DFT results

Si (space group Fd-3m), In on Si's site at the Lomer edge dislocation, Burgers vector 1/2⟨110⟩, line along ⟨110⟩, glide plane (001), core structure: 5/7 ring, one defect per 15.4 Å of line | HSE06 on r2SCAN geometries (remark: the same calculation in r2SCAN missed its lab check; the crystal between the cell's cores is strongly sheared) | Eb to the dislocation (Eb > 0 attractive), EF − E_VBM = 0.23 eV 1.54 eV | Eb to the dislocation (Eb > 0 attractive), EF − E_VBM = 0.93 eV 1.54 eV